{"compound": "bare α-Al2O3(0001)", "system": "surface Al atom (bonded to 3 O, and to F of the adsorbate; 0.3 Å above the adsorbate-free surface's top heavy atom) beside intact adsorbed XeF2, coverage 0.73 per nm²", "method": "PBEsol ΔSCF on r2SCAN+rVV10 geometries", "remark": "its lab check passed, but had no case like this; its calibration, in a metal, may not carry over; at best metastable, as a reacted form is lower", "EB(Al 2p3/2) (adsorbate-free surface E_vac = 0, calibrated to one experimental line) [eV]": 78.44}